{"formula": "Sc4NSe3", "sg": "Cmmm", "xc": "DFT (r2SCAN)", "intraband plasma frequency [eV]": 2.68, "root mean square (RMS) electron velocity on the Fermi surface [×10⁵ m/s]": 3.44, "product of electrical resistivity ρ and carrier mean free path λ [×10⁻¹⁶ Ω m²]": 25.1, "lowest plasma frequency ωp [eV]": 2.06, "maximum plasma energy ħω_p [eV]": 3.39, "ρ × λ (best axis) [×10⁻¹⁶ Ω m²]": 17.0}